Calculated properties

With HSE06, we obtain for La4SbAs2Te (space group P2/m) an average DOS within approximately ±0.4 eV of the Fermi level of 0.256 states/eV per atom. Calculations on B substituting for C (BC) (site 2 of 2) in C3N4Nb7 (space group P-6m2, No. 187) (dopant: B, 16.7%) with r2SCAN yield an average DOS within approximately ±0.4 eV of the Fermi level of 0.450 states/eV per atom. With r2SCAN, we obtain for CaInMg2O (space group P4/mmm, No. 123) an average DOS within approximately ±0.4 eV of the Fermi level of 0.279 states/eV per atom. Calculations on a neutral Si vacancy (site 9 of 11) in Ge3Si11C2 (space group P1) (32-atom cell) with PBEsol (remark: doubtful: it relaxed to a cell whose proportions differ from the given one's by over 8%) yield an average DOS within approximately ±0.4 eV of the Fermi level of 0.187 states/eV per atom. Calculations on Ta15Nb (space group Cmmm) with vdW-DF2 yield an average DOS within approximately ±0.4 eV of the Fermi level of 1.369 states/eV per atom. With r2SCAN, we obtain for Pt6TiY (space group P4/mmm, No. 123) an average DOS within approximately ±0.4 eV of the Fermi level of 0.466 states/eV per atom. Calculations on Ru substituting for Rh (RuRh) (4-fold site) in AgRh3Sb4Sr2 (space group P-4m2, No. 115) (dopant: Ru, 16.7%) with LDA+SOC yield an average DOS within approximately ±0.4 eV of the Fermi level of 0.626 states/eV per atom and a maximum atom-resolved spin moment of 0.005 Bohr magnetons. With optPBE-vdW, we obtain for Hf3Si2 (space group P4/mbm, No. 127) an average DOS within approximately ±0.4 eV of the Fermi level of 0.681 states/eV per atom. With BEEF-vdW, we obtain for a neutral Ag vacancy (VAg) (next to 8 Ag, 2 Al and 2 Cu) in Ag6AlCu5 (space group Amm2, No. 38) (cell size N_atoms = 36) an average DOS within approximately ±0.4 eV of the Fermi level of 0.309 states/eV per atom. With r2SCAN+rVV10, we obtain for Ta4NbFe (space group C2/m) an average DOS within approximately ±0.4 eV of the Fermi level of 0.886 states/eV per atom, a spin polarisation near the Fermi level of -3.97 % and a maximum atom-resolved spin moment of 1.629 Bohr magnetons. With rVV10, we obtain for Sb substituting for Se (SbSe) (2-fold site) in PtSe4Te (space group C2/m, No. 12) (1-in-24 replacement) an average DOS within approximately ±0.4 eV of the Fermi level of 0.383 states/eV per atom. With optB88-vdW, we obtain for a neutral Ge vacancy (VGe) (10-fold site) in BaGe4Pd6 (space group P-6m2, No. 187) (cell size N_atoms = 33) an average DOS within approximately ±0.4 eV of the Fermi level of 0.433 states/eV per atom. Calculations on Ag substituting for Ru in YbRu2Ge2 (space group I4/mmm) (1 in 10) with HSE06 yield an average DOS within approximately ±0.4 eV of the Fermi level of 0.424 states/eV per atom. Calculations on Ge substituting for Pt (next to 11 Pt and 1 Ti) in TiPt8 (space group I4/mmm) (4.17% Ge) with PBEsol yield an average DOS within approximately ±0.4 eV of the Fermi level of 0.716 states/eV per atom. Calculations on the neutral Pt self-interstitial (Pt_i) in La2Pt3Si4V (space group P-4m2, No. 115) (cell size N_atoms = 30) with PBEsol yield an average DOS within approximately ±0.4 eV of the Fermi level of 0.519 states/eV per atom, a spin polarisation near the Fermi level of 4.03 %, a net spin magnetisation per cell of 0.959 Bohr magnetons and a maximum atom-resolved spin moment of 0.855 Bohr magnetons. Calculations on Ti substituting for Hf (TiHf) in CaHfIr (space group P4/nmm, No. 129) (1-in-8 replacement) with HSE06 yield an average DOS within approximately ±0.4 eV of the Fermi level of 0.752 states/eV per atom.